{"formula": "monoclinic Eu2MgReO6", "sg": "P21/c", "xc": "r²SCAN", "absolute local spin moment on Eu including SOC [Bohr magnetons]": 6.39, "absolute local spin moment on Re including SOC [Bohr magnetons]": 0.84, "total spin moment (SOC included) [μB per formula unit]": 14.90}